1. Ag2BaSSiTe3 [#1], antimony on the sulfur site (Sb(S)), sublattice concentration 1/4: PBEsol+D3(BJ) (remark: doubtful: it includes the strain energy of another functional's geometry) substitution energy E_sub 2.5 eV